First-principles data

According to ωB97M-V//ωB97X-D3(BJ), the gas-phase dissociative electron attachment e⁻ + Ru(EtCp)Me → Ru(EtCp) + CH3⁻ (remark: not checked against measurements) has a thermodynamic threshold (T = 0 K) of 2.91 eV.
According to RPBE on r2SCAN geometries, Se replacing Mo at the peak of the γ-surface path for a 1/2[11̄1] displacement on (110) in cubic molybdenum in #229 (remark: not checked against measurements; the reference site may not be converged) has an E_seg at the site nearest the fault plane, negative for binding of -1.012 eV.
At the RPBE on rescaled r2SCAN geometries level, an extra O atom in amorphous Ru70Ta30 (mean over cells, without zero-point energy) (remark: not checked against measurements; a most stable site has a host atom moved to another place, and a lower one may have been missed; for H in metallic glasses such barriers are mostly above the measured ones; a learned potential made the glass) shows an activation energy for diffusion of 1.78 eV.
According to r2SCAN on r2SCAN+rVV10 geometries, a freestanding HfO₂ membrane with (111) faces and 5 cation layers, derived from the monoclinic P21/c polymorph (1 NH₃ adsorbed on each surface per 49 Å² cell) (remark: not checked against measurements) has a surface formation energy (mean of both faces, relative to the crystal and free NH3 at 0 K) of 1.0 J/m², a ΔE vs. bulk m-phase (P21/c) and free NH₃ at 0 K of 298.7 meV per cation and an integral adsorption energy per NH₃, starting from the uncovered film (negative for exothermic uptake) of -1.523 eV.
According to transition-state theory on ωB97M-V//r2SCAN+rVV10, the reaction OH* + MeSO3H → O3SMe* + H2O (surface group's replacement) on hydroxylated bixbyite In₂O₃(111) with 3.4 bridging OH/nm² (1.78 nm² simulation cell) (remark: not checked against measurements; a barrierless path may exist; a higher saddle may lie on the way; a lower path may exist; the product isn't quite the equation's; the products lie above the transition state; the saddle covers only a later part of the step) has a decadic logarithm of the kinetic constant in 1/s from the starting configuration of the reaction path at 100 °C of 11.4, a decadic logarithm of the kinetic constant in 1/s from the starting configuration of the reaction path at 200 °C of 11.7, a decadic logarithm of the kinetic constant in 1/s from the starting configuration of the reaction path at 300 °C of 11.9 and a decadic logarithm of the kinetic constant in 1/s from the starting configuration of the reaction path at 400 °C of 12.1.
At the detailed balance with unit sticking on optB88-vdW//rev-vdW-DF2 level, the adsorption system AlH₃(N(CH₃)₃) on rhodium (111) (remark: the same calculation in rev-vdW-DF2 missed its lab check on binding energies) shows a log10 of the thermal desorption rate constant k_des in s⁻¹ at 200 °C of -23.1, a log10 of the thermal desorption rate constant k_des in s⁻¹ at 300 °C of -16.1 and a log10 of the thermal desorption rate constant k_des in s⁻¹ at 400 °C of -11.3.
According to RPBE//rev-vdW-DF2, cyclo[CH(O)CHCHCHCH] adsorbed on Ru(0001) (remark: the same calculation in rev-vdW-DF2 missed its lab check) has a formation energy taking H₂O(g), CH₄(g) and H₂(g) as reference states of 6.70 eV.
At the LAK on r2SCAN geometries level, Si3Ge (P-4m2) with B on 0.694% of the Si sites (2.5×10²⁰ cm⁻³) (ordered alloy, periodic array of neutral dopants, site beside 4 Si, at the undoped r2SCAN lattice, site symmetry -42m, no spin-orbit coupling) (remark: not checked against measurements; another form is close in energy, and other methods may prefer it) shows a free holes per dopant of 1.
At the DFT-r2SCAN level, an arsenic-for-nitrogen substitution in wurtzite aluminum nitride (lowest formation energy configuration for each q) (remark: not checked against measurements) shows a lowest principal elastic dipole moment at charge 0 (positive sign: defect expands the lattice) of 22.3 eV, a median of the three elastic dipole tensor eigenvalues for the defect with charge 0 (positive when the crystal tends to expand) of 23.8 eV and a maximum eigenvalue of the elastic dipole tensor Pij for q = 0 (positive = expansive) of 23.8 eV.
At the r2SCAN+rVV10 level, an N atom (bonded to 3 O) of gaseous nitric acid (HNO3) (single molecule in vacuum) shows a shortest N–O bond length of 1.19 Å and a longest N-O bond distance of 1.42 Å.
According to r2SCAN with HSE06 band edges, an iron-for-gallium substitution in monoclinic ordered Ga₀.₁₂₅Al₀.₈₇₅N in #8 (ordered phase of the alloy) (remark: such peaks were too low in GaN; this method missed its lab check on levels) has a peak photon energy emitted if hole capture by the -1 charge state is radiative of 3.06 eV.
According to RPBE on r2SCAN+rVV10 geometries, one Cr atom on free-standing monolayer 1H-MoSe2 with one Se vacancy in the upper face (remark: not checked against measurements; assumes that the spin changes freely) has a top-to-bottom penetration barrier (Eb) from the as-landed adsorbed state of 2.73 eV and a penetration barrier from below, relative to the landing site of 1.29 eV.
At the DFT-r2SCAN level, V_O in a-Ga₂O₃ (avg. over O positions bonded to 3 Ga) (remark: a learned potential made the glass; not checked against measurements) shows an energy relative to the average O site, charge +2 of 0.04 eV.
At the DFT-HSE06 level, an indium-for-molybdenum substitution in 3R-molybdenum disulfide (remark: not checked against measurements) shows a zero-phonon line for electron capture in charge state 0 of 0.98 eV, a relaxation energy E_rel (electron capture, initial charge 0) of 0.07 eV, a luminescence band maximum for radiative capture of an electron by the defect with charge 0 of 0.91 eV and an emission bandwidth at 300 K for electron capture by a center of charge 0 of 0.14 eV.
At the ωB97X-D3(BJ) level, gaseous Ti(iPr)Cl3⁺ (doublet, cation of: trichloro(isopropyl)titanium) shows a distance from central Ti to ligand C of 2.257 Å, a distance from central Ti to ligand Cl of 2.121 Å, a smallest ∠(C–Ti–Cl) of 102 deg, a maximum C-Ti-Cl angle of 109 deg, a smallest chlorine–titanium–chlorine angle of 111 deg and a maximum bond angle θ(Cl-Ti-Cl) of 115 deg.
According to DFT-r2SCAN, the H-O pair (interstitial H and O off-centre on a vacant Ir site) in Ir in Fm-3m (108-site supercell, 2.38 Å apart, sharing no host neighbours, H beside 3 Ir, O beside 3 Ir) has an off-center displacement of O of 1.11 Å.
At the binary-encounter-Bethe (BEB) theory on Hartree-Fock orbitals with an ωB97M-V threshold level, gaseous Co(CO)(NO) (name: carbonyl(nitrosyl)cobalt) (remark: not checked against measurements; its ionization threshold is unsure; Hartree-Fock's electronic state may differ from DFT's; spin-contaminated) shows an ionization rate constant Kiz for Maxwellian electrons at Te = 2 eV of 2.9e-16 m³/s, an ionization rate constant Kiz for Maxwellian electrons at Te = 3 eV of 1.7e-15 m³/s, an ionization rate constant Kiz for Maxwellian electrons at Te = 5 eV of 9.1e-15 m³/s and an ionization rate constant Kiz for Maxwellian electrons at Te = 10 eV of 4.6e-14 m³/s.
At the r2SCAN ΔSCF on r2SCAN+rVV10 geometries level, a C atom (in C2H4O2; bonded to 3 H and C) of reacted acetic acid (inserted into a surface Si-Si bond) on Si(100)-(2×1), with one OH and one H on each dimer, and every OH on the same side of the row (coverage 0.85 per nm²) (remark: other products may be lower) shows a binding energy Eb of the carbon 1s level with respect to the vacuum level of the surface without adsorbates (calibrated to one measured line) of 289.59 eV.
According to DFT-HSE06, a nitrogen-for-oxygen substitution adjacent to a vacant magnesium site in rocksalt magnesium oxide (charge -2, spin 1/2, about C4v symmetry, nucleus: O with 6 Mg at 2.07 to 2.13 Å, 3.01 Å from the atom with the most spin, mean of 4 alike) has a ¹⁷O principal hyperfine coupling constant (smallest in magnitude) of 1.51 MHz, an intermediate-magnitude principal value of the ¹⁷O hyperfine tensor of 1.92 MHz, a largest-magnitude principal value of the ¹⁷O hyperfine tensor of 2.03 MHz and a core spin-polarisation contribution to A_iso(¹⁷O) of -0.12 MHz.
At the r2SCAN-D4/SMD//B3LYP-D4 with no outer waters and a literature proton hydration energy level, [In(C₂H₃N₃)(H₂O)₅]³⁺(aq) ⇌ [In(C₂H₃N₃)(OH)(H₂O)₄]²⁺(aq) + H⁺(aq) (ligand, in any protonation state: 1,2,4-triazole) (remark: the same calculation in ωB97M-V/SMD missed its lab check; the method's mean absolute error on like measurements is 4.0 log units) shows an ionisation constant pKa at 25 °C of -0.8.
According to PBEsol ΔSCF on r2SCAN+rVV10 geometries, an Al atom (bonded to 3 N of the surface) of reacted AlMe2Cl (split into Al (on N), 2 × CH3 (on Si) and Cl (on Si)) on pristine β-Si₃N₄(0001) (adsorbed at an areal density of 0.67/nm²) (remark: its lab check passed, but had no case like this; the surface is metastable, as it has a lower form; its calibration, in a metal, may not carry over; other products may be lower) has a binding energy Eb of the aluminum 2p3/2 level with respect to the vacuum level of the surface without adsorbates (calibrated to one measured line) of 80.23 eV.
According to rev-vdW-DF2//r2SCAN+rVV10, the etch step (*O)2SiF2 + H2O(g) → (*O)SiF2(OH) + *OH (H2O breaking the Si-O back bond) on α-quartz SiO2(0001) with 9.7 geminal silanols per nm² (1.44 nm² cell) (remark: not checked against measurements) has an adsorption energy of the reactant in the initial state, negative when bound of -0.66 eV and a reaction energy relative to the separated reactants of -0.26 eV.
According to r2SCAN-D4//ωB97X-D3(BJ), the gas-phase dissociative ionization e⁻ + SeH(NHMe) → SeH⁺ + NHMe + 2 e⁻ (remark: not checked against measurements) has a thermodynamic threshold (T = 0 K) of 11.83 eV.
At the ωB97M-V//ωB97X-D3(BJ) level, the gas-phase dissociative ionization e⁻ + HfCl3(OSiMe3) → HfCl2(OSiMe3)⁺ (rearranged) + Cl + 2 e⁻ (remark: not checked against measurements) shows a thermodynamic threshold (T = 0 K) of 11.79 eV.